Simulation summary

| crystal | symmetry | case | method | remark | result | experiment |
|---|---|---|---|---|---|---|
| wolframite NbInO₄ (001) surface | - | 7.7 Å thin film | HSE03 | - | calculated lowest direct band-gap energy E_dir 3.875 eV | - |
| ordered Sc₀.₆In₀.₄N | C2/m | - | GGA-PBEsol | - | m_e* 0.52 m_e | - |
| In2GaNAs2 | Imm2 | (100) surface, 5.8 Å film | PBE+D4 | doubtful: it includes the strain energy of another functional's geometry | γ_surf 0.68 J/m² | - |
| AlZnScO₄ | Imma | - | DFT-LDA | - | heat of formation -3.12 eV per atom | - |
| ZnHg₂Te₃ | P1 | neutral V(Zn) (site 1 of 2), 24-atom host supercell, chemical potentials taken from the elemental phases | GGA-PBEsol | - | formation enthalpy 1.74 eV | - |
| ordered Hf₀.₅Ti₀.₅NbO₄ | Cm | - | GGA-PBEsol | - | crystal density 6.023 g/cc; mean distance to the closest neighbouring atom 1.974 angstrom; a-axis length 10.30 angstrom; b 4.039 angstrom; lattice parameter c 7.714 angstrom; β angle of the conventional unit cell 111.9 degrees | - |
| ordered Mg₀.₄Zn₀.₆O | Cm | Fe(Zn) (site 2 of 3), 1 of 9 replaced | GGA-PBE | doubtful: the moment doesn't fit the electron count, so bands are partly filled on this k-mesh | total spin magnetic moment of the cell 4.207 Bohr magnetons; maximum site-projected spin moment 3.563 Bohr magnetons | - |
| LiAgTi₂ | P4mm | Hf(Ti) (next to 4 Li and 8 Ti), 6.25% Hf substitution | GGA-PBE | - | a-axis length 2.913 angstrom; lattice parameter c 8.291 angstrom; ⟨d_NN⟩ (dopant site, 12-fold coordination) 2.991 angstrom; relative variation of the volume per atom 0.969 % | - |
| Cu3Au-type PtNi₃ | - | - | GGA-PBE | doubtful | mean magnitude of the group velocity on the Fermi surface 2.486 10⁵ m/s | - |
| PbS | - | (001) thin film, t ≈ 15 Å, outermost Pb atoms replaced with Sn | GGA-PBE | - | conduction band minimum below the vacuum level 3.93 eV | - |
| ZnGe₂SiTe₂ | R3m | freestanding sheet, thickness 1 layer | PBE+D3(BJ) | doubtful | electronic density of states near the Fermi level (within about 0.2 eV) 0.247 states/eV per atom | - |
| orthorhombic NiSi | Pnma | Ga(Si), 1 of 16 replaced | GGA-PBEsol | - | electronic density of states near the Fermi level (within about 0.4 eV) 0.263 states/eV per atom | - |
| scheelite-type HfSiO4 | I41/a | (001) surface, 7.9 Å film | GGA-PBE | - | calculated energy gap 4.57 eV | bulk HfSiO4 (amorphous): band gap 6.0 eV |
| CoC₂N₂S₂ | C2/m | neutral V(N), 28-atom host supercell, chemical potentials taken from the elemental phases | PET-OMat-S (machine-learned potential) | doubtful: it includes the strain energy of another functional's geometry | formation enthalpy 1.77 eV | - |
| Hf2SnSiO8 | I-4m2 | Ga substituting for Si, 1 in 4 | GGA-PBEsol | doubtful: the moment doesn't fit the electron count, so bands are partly filled on this k-mesh | total spin magnetic moment of the cell 0.889 Bohr magnetons; maximum site-projected spin moment 0.074 Bohr magnetons | - |
| Ni₃PtCo₂Si₆ | Pm | - | GGA-PBE | - | heat of formation -0.48 eV per atom | - |
| W2Mo | Fmmm | (010) surface, 8.9 Å film | GGA-PBE | doubtful: it includes the strain energy of another functional's geometry | γ_surf 3.16 J/m² | - |
| Ga4AlAs5 | Cm | (010) surface, 8.0 Å film | HSE06@PBE | - | calculated lowest direct band-gap energy E_dir 1.930 eV | Al0.2Ga0.8As (alloy, F-43m): band gap 1.76 eV (film, low temperature, -400 mV bias, photocurrent onset) |
| GeSiS4 | I-4 | - | PBE+D3(BJ) | doubtful: it includes the strain energy of another functional's geometry | heat of formation -0.58 eV per atom | - |
| HgZnSeTe | R3m | (11-20) surface, 8.5 Å film | DFT-LDA | - | γ_surf 0.20 J/m² | - |
| ZrSSe | P3m1 | freestanding sheet, thickness 1 layer | PBE+D3(BJ) | - | mean distance to the closest neighbouring atom 2.600 angstrom; vertical distance between the top and bottom atoms 3.048 angstrom; a-axis length 3.696 angstrom | - |
| InN (101̄0) surface | - | 6.2 Å thin film | rSCAN | doubtful: it includes the strain energy of another functional's geometry | γ_surf 1.29 J/m² | - |
| 1T-HfSe₂ | P3̄m1 | freestanding sheet, thickness 1 layer | PBE+D3(BJ) | - | energy of cleavage 0.43 J/m² | - |
| KHS (010) surface | P2₁/m | 9.7 Å thin film | PBE+D3 | - | calculated lowest direct band-gap energy E_dir 3.162 eV | - |